First-principles data

With r2SCAN meta-GGA, we obtain for Cs2CeTe3O12 in R-3m a ⟨q_Bader⟩(Cs) of 0.91 e, a ⟨q_Bader⟩(Ce) of 2.46 e, a ⟨q_Bader⟩(Te) of 3.50 e and a ⟨q_Bader⟩(O) of -1.23 e.